Simulation summary

HISS + one-dimensional multiphonon theory with HSE06 coupling gives vanadium (V, which isn't a vacancy) on Ti's site in anatase TiO2 in I41/amd (net spin 0 μB at charge +1 and 1 μB at charge 0) (remark: the carrier changes its orbital on the way; from an extrapolated curve; such values missed their lab check badly, and real capture can be far faster) an electron capture cross section by direct multiphonon emission at 300 K for the defect in charge state +1 of 9.9e-17 cm².

r2SCAN+rVV10 predicts that polar orthorhombic (Pca21) HfO₂ with Y on 6.25% of the cation sites and compensating vacancies on 1.56% of the O sites (clamped to the polar phase's (111) plane at +1% biaxial strain, in its own lowest orientation, one quasi-random Hf30Y2O63 cell) (remark: not checked against measurements) has a theoretical energy gap (counting any defect levels) of 3.86 eV.

transition-state theory with Eckart tunneling on PBE0-D3(BJ)//ωB97X-D3(BJ) gives the protolytic ligand substitution of IrF₆(g) with CH₃C(O)OH(g) that produces Ir(CH₃C(O)O)F₅(g) and releases HF(g) (remark: the same calculation in ωB97M-V missed its lab check on rates; strong spin-orbit coupling is left out) a log10 k at 100 °C (high-pressure limit, k in cm³ molecule⁻¹ s⁻¹) of -31.8, a log10 k at 200 °C (high-pressure limit, k in cm³ molecule⁻¹ s⁻¹) of -27.7, a log10 k at 300 °C (high-pressure limit, k in cm³ molecule⁻¹ s⁻¹) of -25.0 and a log10 k at 400 °C (high-pressure limit, k in cm³ molecule⁻¹ s⁻¹) of -23.1.

PBE0-D4//rev-vdW-DF2 predicts that solid Sn(C8H16NS2)2(C6H5)2 (C8H16NS2 has SMILES CCCCCCN(C)C(=S)[S-], C6H5 has SMILES [c-]1ccccc1) (molecular crystal, space group C2/c, 6 formula units per primitive cell) (remark: the same calculation in rev-vdW-DF2 missed its lab check on differences between like compounds) has an E_sub (no ZPE or thermal corrections) of 205.8 kJ mol⁻¹, a sublimation enthalpy at 298 K, estimated as the static lattice energy magnitude minus 2RT of 200.8 kJ mol⁻¹ and a ΔE_disp (D4 part of the static sublimation energy) of 217.0 kJ mol⁻¹.

HSE06 on r2SCAN geometries gives an In atom (bonded to 5 O; 2.85 Å from the defect) at interstitial H (charge +1; as a hydroxyl; nearest metals Zn at 2.4 Å, In at 2.7 Å, In at 2.8 Å, In at 3.0 Å and In at 3.5 Å) in amorphous InZnO_x (In/Zn = 5/1) (remark: such values missed their lab check, which had only other elements; a learned potential made the glass; the sign means little, as η is near 1) an indium-115 quadrupolar coupling C_Q of -228 MHz.

r2SCAN+rVV10//rev-vdW-DF2 predicts that CHCCHCHCCH* → CHCCHCHCC* + H* on Rh(100) (remark: the same calculation in rev-vdW-DF2 missed its lab check) has a forward barrier E_a,fwd, referenced to the adsorbed reactant of 0.73 eV and an apparent activation energy relative to the gas-phase reactant of -6.64 eV.

r2SCAN+rVV10 gives the band of the bend of SiH bonded to three Si (2 modes per cell) at the reacting site before the step H* + H* → H2(g) (at neighbouring atoms of two dimers in one row (Si-H and Sn-H)) on H/Si(001)-(2×1) (2.4 nm² cell) a minimum harmonic wavenumber among the band's modes of 613 cm-1 and a harmonic vibrational frequency of the band's highest mode of 627 cm-1.

HSE06 ΔSCF on r2SCAN+rVV10 geometries predicts that a C atom (in a molecule with no bond to the surface; bonded to N and 3 C; one of 2 alike) of intact adsorbed Mo(NtBu)2(NMe2)2 on hydroxylated α-Al2O3(0001), with 15.3 bridging OH per nm² (coverage 0.73 per nm²) (remark: its lab check passed, but had no case like this) has a C 1s BE (vs. E_vac of the adsorbate-free surface, one-point calibration to experiment) of 290.46 eV.

PBEsol on rescaled r2SCAN geometries gives an extra O atom in amorphous W64B20N16 (mean over cells, without zero-point energy) (remark: not checked against measurements; a most stable site has a host atom moved to another place, and a lower one may have been missed; a learned potential made the glass) a solution energy per atom at the energetically most favourable site, relative to spin-triplet O₂(g) of -2.69 eV.

ωB97X-D3(BJ) predicts that the product complex of the gas-phase protolysis TaCp(CO)4 + HBr → TaBr(CO)4 + CpH (singlet) has a H-C bond distance (bond that forms during the reaction) of 1.10 Å and a H-C Mayer bond order (bond formed by the reaction) of 0.95.

r²SCAN gives the Mg-O pair (Mg on Ru's site and interstitial O) in Ru in P63/mmc (96-site supercell) (remark: not checked against measurements; only an order of magnitude, with no vibrational entropy) a log10 of the equilibrium association constant K = [XY]/([X][Y]) in dilute solution at 100 °C (pair and free-solute concentrations per host atom) of 15.1 and a log10 of the equilibrium association constant K = [XY]/([X][Y]) in dilute solution at 400 °C (pair and free-solute concentrations per host atom) of 8.4.

r²SCAN predicts that a Ga atom (bonded to 4 O; 3.59 Å from the defect) at interstitial H (charge +1; as a hydroxyl; nearest metals Ga at 2.5 Å, In at 2.6 Å, In at 2.8 Å, In at 3.1 Å and In at 3.3 Å) in amorphous In-Ga-Zn oxide (In:Ga:Zn = 3:2:1) (remark: not checked against measurements; a learned potential made the glass; without the cell's charged background, about 0.2 eV higher per unit of positive charge; with the core hole its sign may differ) has an initial-state Ga 1s core-level binding energy shift relative to the Ga average in the defect-free film of -0.10 eV and a Ga 1s binding energy shift without final-state effects, relative to the same atom in the absence of the defect of 0.03 eV.

RPBE on r2SCAN geometries gives V dissolved in cubic gold dialuminide in Fm3̄m, No. 225 (rich limits set by the pure elements or spontaneous vacancies, ignoring other compounds) (remark: the same calculation in r2SCAN missed its lab check) an equilibrium activation energy for diffusion by the Al vacancy mechanism, relative to its most stable site (Au-rich limit) of 1.59 eV and an equilibrium activation energy for diffusion by the Al vacancy mechanism, relative to its most stable site (Al-rich limit) of 2.22 eV.

RPBE at r2SCAN's lattice gives a pair made of a Mg atom occupying a Ga lattice site and an O atom occupying a P lattice site in gallium monophosphide (charge -2, Cs symmetry) an average O–Ga bond length (2 bonds of the defect O, 64-site supercell, single k-point) of 1.928 Å and a d(Mg–O) at the defect (64-atom host supercell, 1 k-point) of 2.007 Å.

PBE0-D3(BJ)//ωB97X-D3(BJ) predicts that the gas-phase dissociative ionization e⁻ + InCl2(hmds) → InCl(hmds) + Cl⁺ + 2 e⁻ (hmds: bis(trimethylsilyl)amido) (remark: not checked against measurements) has a thermochemical threshold E_th(0 K) of 16.80 eV.

DD-PBE0 gives one F atom replacing one O atom in a-InGaZnO₄ cooled at a rate of 270 K ps⁻¹ (at an O site originally bonded to Zn at 1.87 Å, Zn at 1.98 Å, In at 2.08 Å, In at 2.22 Å) (remark: a learned potential made the glass; not checked against measurements; one site in one model) an energy of reaction of ½F₂ with the oxygen vacancy of charge 0 to give a filled site of charge +1 (Fermi level at the bottom of the conduction band, negative if energetically favourable) of -4.52 eV and an energy of reaction of ½F₂ with the oxygen vacancy of charge +2 to give a filled site of charge +1 (Fermi level at the bottom of the conduction band, negative if energetically favourable) of -6.08 eV.

r²SCAN gives the V_N–Br complex in cubic zirconium(III) nitride in Fm3̄m, No. 225 (remark: not checked against measurements; the small cell strains the interstitial, raising its energy) a log10 of the vacancy concentration per host atom required to trap 50% of the Br at 100 °C of -79.0, a log10 of the vacancy concentration per host atom required to trap 50% of the Br at 400 °C of -43.5 and a log10 of the vacancy concentration per host atom required to trap 50% of the Br at 800 °C of -27.1.

TASK predicts that an O vacancy with added N near the interface of nitrided SiO2 on the polar faces of 4H-SiC (0.9 Å into the amorphous SiO2 from interface 1, the Si face, (0001), of 4H-SiC against nitrided SiO2) (remark: one site in one model; shallow levels aren't counted) has a stable charge state at the VBM of 4H-SiC of 0.00 e and an equilibrium defect charge with E_F aligned to the bottom of the conduction band of 4H-SiC of -1 e.

r2SCAN on HSE06 geometries predicts that a pair made of a N atom occupying an O lattice site and a Si antisite on the Hf site in tetragonal hafnium(IV) silicate in I4₁/amd, No. 141 (charge 0, spin 1/2, about Cs symmetry, nucleus: O with 1 Si at 1.59 Å and 1 Hf at 1.99 Å, 2.83 Å from the atom with the most spin, mean of 2 alike) (remark: in a test radical the isotropic part was over 25% off the all-electron value) has an a_iso(¹⁷O) of -2.37 MHz and an anisotropic ¹⁷O hyperfine coupling constant b (A∥ = a + 2b) of -1.90 MHz.

transition-state theory on RPBE//r2SCAN+rVV10 predicts that the reaction N-H* + WF6 → N-WF5* + HF (first ligand exchange) on TiN(111), with a full layer of NH in the places of the next N (0.93 nm² cell) (remark: r2SCAN+rVV10 missed its lab check on barriers; a higher saddle may lie on the way; a lower path may exist) has a log10[k(400 °C)/s⁻¹], starting from the adsorbed state of -6.2.

r2SCAN+rVV10 gives the ligand transfer F* + Hacac → acac* + HF, which hands acac to a top Ga atom (originally bonded to 3 N and 3 F) on GaN(0001) with three F for every four top Ga atoms (1.40 nm² cell) (remark: other bonds change too; the polar slab has an unscreened field) an interatomic O-Ga distance in the activated complex (bond made by the reaction) of 1.89 Å, an interatomic H-F distance in the activated complex (bond made by the reaction) of 0.97 Å, a r(H-O) at the TS, bond broken of 1.79 Å and a minimum possible magnitude of the TS imaginary frequency of 550 cm-1.

LAK with a full core hole on r2SCAN geometries gives an O atom (neighbours Ga at 1.93 Å (which has 3 O), Zn at 2.06 Å (5 O), In at 2.11 Å (6 O), In at 2.30 Å (6 O); 3.07 Å from the defect) at an O vacancy (charge 0; the missing O was bonded to 1 In, 1 Ga and 1 Zn; nearest metals Ga at 1.7 Å, Zn at 1.9 Å, In at 2.4 Å, Zn at 3.0 Å and Zn at 3.5 Å) in amorphous InGaZnO_x (In/Ga/Zn molar ratio 4/2/3) (1 eV broadening, energy scale calibrated to ZnO's measured peak) (remark: such values missed their lab check; a learned potential made the glass) a rising-edge energy at 0.25 Mb in the O K-edge absorption spectrum of 531.97 eV, a center of gravity of the O K-edge absorption from 528 to 548 eV of 538.55 eV, an energy of the 1st of 2 peaks in the oxygen K-edge X-ray absorption spectrum of 533.7 eV and an energy of the 2nd of 2 maxima in the oxygen K-edge X-ray absorption spectrum of 538.1 eV.

DD-PBE0 predicts that H interstitial in amorphous Sn-Zn-O (Sn:Zn = 1:2) (154-atom sample no. 1) (remark: a learned potential made the glass; the activation energy is too high, to judge by measurements on In-Ga-Zn oxides) has an activation energy for long-range migration out of the deepest trap site, charge +1 of 1.33 eV.

LAK on r2SCAN geometries gives selenium-doped GaSb (F-43m) with a dopant concentration of 5.5×10²⁰ atoms/cm³ (3.12% of the antimony replaced) (periodic array of neutral dopants, at the undoped r2SCAN+rVV10 lattice, no spin-orbit coupling) (remark: not checked against measurements) an unfolded spectral weight at the Fermi level of 57 %, a Se-projected weight of the band at E_F of 6.0 % and a replaced-atom character of the undoped band at the Fermi surface of 1.6 %.

PBEsol on r2SCAN+rVV10 geometries predicts that a wurtzite Al₀.₆₇Sc₀.₃₃N(0001) capacitor with Ru(0001) electrodes under short-circuit boundary conditions (8 cation planes thick, ordered alloy with zigzag chains of the rarer cation, hcp Ru strained to fit the film, abrupt single-domain model, polarized from bottom to top, with one N moved from the film's outermost layer into the electrode at the top interface, one per 83 Å², neutral cell) (remark: not checked against measurements) has a N transfer energy from the film into the electrode of 2.66 eV.

TASK predicts that interstitial Si near the interface of HfO2/SiO2 on Si(001) (1.7 Å into the amorphous SiO2 from interface 2, the first interface of SiO2 with HfO2, bonded to 2 O at charge +2, bonded to 3 O + 1 Si at charge 0) (remark: one site in one model; shallow levels aren't counted; includes a wider rearrangement of the stack; the defect moves or rebonds away from this site) has a preferred charge state for a Fermi level at the Si valence-band edge of 2 e and a most stable charge state for a Fermi level at the Si conduction-band edge of 0.00 e.

rev-vdW-DF2 predicts that SiH3N(CH3)2 adsorbed on Si-terminated Mo3Si(110) precovered with 3.7 PF3 per nm² (1.35 nm² cell) (remark: the layer rearranges into a higher form than its reference, and a lower one may exist) has a smallest bond length between N of the adsorbate and Si of the surface of 2.07 Å, a smallest bond length between Si of the adsorbate and Mo of the surface of 2.50 Å, a shortest adsorbate-surface Si-Si bond length of 2.61 Å, a smallest bond length between H of the adsorbate and Mo of the surface of 1.81 Å, a r_max(C–N), adsorbate-internal bonds of 1.49 Å and a N-Si bond length of the adsorbed species of 1.86 Å.

DD-PBE0 on HSE06 geometries predicts that a pair made of a Be atom occupying a Si lattice site and a Mg atom occupying a Si lattice site in 4H-carborundum in P6₃mc, No. 186 (4H polytype, charge 0, spin 1, on the hexagonal site of Si and the hexagonal site of Si, about C1 symmetry, nucleus: Be with 3 C at 1.79 to 1.82 Å, part of the defect, 3.6 Å from the atom with the most spin) (remark: may be spin-contaminated) has an isotropic hyperfine coupling constant for ⁹Be of -0.10 MHz, a dipolar hyperfine coupling constant T of ⁹Be (A∥ = a_iso + 2T) of 0.28 MHz, a ⁹Be quadrupole coupling constant of 1.40 MHz and a Voronoi spin population of the atom of -0.015 electrons.

PBEsol ΔSCF on r2SCAN geometries gives a pair made of a F atom occupying an O lattice site and a F atom occupying an O lattice site in wurtzite beryllium monoxide in P6₃mc, No. 186 (charge 0, atom: F with 3 Be at 1.55 to 1.97 Å, part of the defect) (remark: such values missed their lab check, which had only other elements) a F 1s binding energy minus that of fluorine substituting for oxygen in charge state +1 of -1.63 eV.

r2SCAN+rVV10 on rev-vdW-DF2 geometries gives an ordered monolayer of the carboxylic acid C7HF5O2 (R-COOH → RCOO* + H*, R = pentafluorophenyl, H* on a surface anion) on unmodified AlN (101̄0) surface (remark: this kind of calculation missed its lab check) a surface coverage that minimizes the energy per molecule (out of 2.59, 3.24 and 4.32) of 3.24 molecules/nm².

r2SCAN-D4//ωB97X-D3(BJ) (ωB97X-V for some structures) predicts that the gas-phase ligand exchange WOF4 + SiH3N(CH3)2 → WO(N(CH3)2)F3 + SiH3F (remark: not checked against measurements) has a Δ‡H at 298 K (singlet PES, referenced to separated reactants) of -23.7 kJ mol⁻¹.

r2SCAN on r2SCAN+rVV10 geometries predicts that the reaction Sn-O + HBr → Sn-Br + H-O of one molecule with one Sn-O bond in amorphous SnO2 (at one 2.05 Å bond picked as typical, with the attacked Sn bonded to 6 O, and the leaving O to 3 Sn at angles of 102° and 130° to the bond) (remark: the same calculation in r2SCAN+rVV10 missed its lab check on reaction energies; a learned potential made the glass; other bonds change too; the search is unsure in glasses with a metal; includes a lasting rearrangement of the glass) has a ΔE_r with respect to the isolated gas molecule and the empty glass host (exothermic if < 0) of 3.05 eV.